Calculated properties

## tetragonal CuAuMg4 in No. 97
HSE results
density of states within about 0.2 eV of the Fermi energy: 0.320 states/eV per atom

## VPd in Pmma, -0.75% uniaxial strain along [100]
HSE results
density of states within about 0.2 eV of the Fermi energy: 0.896 states/eV per atom
average vF: 3.688 10⁵ m/s
energy difference ΔE with respect to the unstrained lattice: 0.348 meV/atom
longitudinal stress in uniaxial tension (+) or compression (−): -1.734 GPa

## cubic Al3Cu in No. 221
r2SCAN+rVV10 results
density of states within about 0.2 eV of the Fermi energy: 0.343 states/eV per atom
average vF: 12.45 10⁵ m/s
Drude ħω_p (rms average over x, y and z): 10.69 eV
ρ0λ averaged over transport directions: 6.035 10⁻¹⁶ Ω m²

## orthorhombic Al4PtRh3 in No. 47, at 1.5 gigapascals
GGA-PBEsol results
density of states within about 0.2 eV of the Fermi energy: 0.268 states/eV per atom

## cubic InMg7 in No. 225
rSCAN results
density of states within about 0.2 eV of the Fermi energy: 0.399 states/eV per atom

## rhombohedral AlB3As4 in No. 160, at 20 gigapascals
HSE results
density of states within about 0.2 eV of the Fermi energy: 0.071 states/eV per atom

## orthorhombic ZnNiRhCa2 in No. 44
GGA-PBEsol results
density of states within about 0.2 eV of the Fermi energy: 0.454 states/eV per atom
arithmetic mean of the Voigt and Reuss shear moduli: 33.51 GPa
modulus of elasticity (Hill average): 87.62 GPa
Poisson's ratio (Hill): 0.307
longitudinal sound velocity vl (polycrystalline): 4.737 km/s
aggregate shear-wave velocity VS: 2.498 km/s

## gamma-Nb4N3 in No. 139
SG4 results
density of states within about 0.2 eV of the Fermi energy: 0.395 states/eV per atom

## monoclinic Cu2Pd in No. 12, +2.4% [100] uniaxial strain
r2SCAN+D3(BJ)-ATM results
density of states within about 0.2 eV of the Fermi energy: 0.326 states/eV per atom
energy difference ΔE with respect to the unstrained lattice: 1.987 meV/atom
longitudinal stress in uniaxial tension (+) or compression (−): 2.286 GPa

## hexagonal Nb2BP in No. 194
GGA-PBEsol results
density of states within about 0.2 eV of the Fermi energy: 0.286 states/eV per atom
arithmetic mean of the Voigt and Reuss shear moduli: 147.4 GPa
modulus of elasticity (Hill average): 361.7 GPa
C11: 355.4 GPa
C12: 126.5 GPa
C13: 154.2 GPa

## tetragonal AuMgP in No. 129
LAK results
density of states within about 0.2 eV of the Fermi energy: 0.039 states/eV per atom

## AlV2C MAX phase in No. 194, -1.5% (11-20) biaxial strain
r²SCAN results
density of states within about 0.2 eV of the Fermi energy: 0.529 states/eV per atom
energy difference ΔE with respect to the unstrained lattice: 6.932 meV/atom
average in-plane stress (σxx + σyy)/2 (tensile > 0): -6.331 GPa